Computed values

Task: estimate the HSE result for La2Cu2O5 (lanthanum copper oxide) in Pbam, #55.
Answer: computed band-gap energy 0.00 eV

Q: What does r²SCAN give for the Y-Hf-Zn-Al compound Y3HfZn2Al6 in R3m, #160 (using the HfSc3Zn2Al6 cell parameters)?
A: The density of states within about 0.4 eV of the Fermi energy is 0.534 states/eV per atom.

Task: estimate the rev-vdW-DF2 result for Sn2In2Te5 (tin indium telluride) in P3m1, #156 (P3m1 configuration, 36% heteroatomic pairs).
Answer: formation energy per atom -0.27 eV per atom

Q: What does HSE give for MnNbSe3 in P21/m (on the lattice of MnVSe3)?
A: The largest local magnetic moment (spin contribution) is 3.996 μB.

Q: What does r²SCAN give for Y3Co7Ru2 in R-3m?
A: The crystal density is 7.938 g/cm3, the mean nearest-neighbor separation is 2.597 Å, the a-axis lattice constant is 5.117 Å, the c-axis lattice parameter is 24.40 Å and the average nearest-neighbor distance at the 12-coordinate Ru site is 2.748 Å.

Q: What does PET-OMat-S (machine-learned potential) give for TaV2MoO6 (tantalum vanadium molybdenum oxide) in R3, #146 (+1.6% biaxial strain parallel to (0001), zero out-of-plane strain) (remark: doubtful: it relaxed to a cell whose proportions differ from the given one's by over 8%)?
A: The E(ε) − E(0) is 6.487 meV per atom and the ⟨σ_∥⟩ (tension positive) is 5.315 GPa.

Q: What does SCAN give for Sb2SO6 in Ccce (on the lattice of Sb2SeO6)?
A: The reciprocal of the direction-averaged inverse hole effective mass is 1.351 m0 and the median of the energy distribution of optical transitions is 6.093 eV.

Q: What does PET-MAD-S 1.6 (machine-learned potential) give for NaCl-type RaO?
A: The volume per atom is 23.3 A^3/atom.

Q: What does vdW-DF3-opt2 give for fcc Ar in Fm-3m (at 6 GPa) (remark: doubtful)?
A: The reciprocal of the direction-averaged inverse hole effective mass is 1.373 m0.

Task: estimate the MACE-MPA-0 (machine-learned potential) result for ScInSeTe2 in R3m, #160 (remark: doubtful: it includes the strain energy of another functional's geometry).
Answer: total energy minus that of the R-3m configuration in which 0% of pairs are unlike 11.07 meV per atom

Q: What does revM11 give for Cs2NaSbO4 in I-4, #82?
A: The computed lowest direct band-gap energy E_dir is 9.714 eV.

Task: estimate the HSE result for Mg2Sc2O5 in P63/mmc (-1.5% uniaxial strain along [1-100]).
Answer: mean transverse strain ε_trans 0.521 %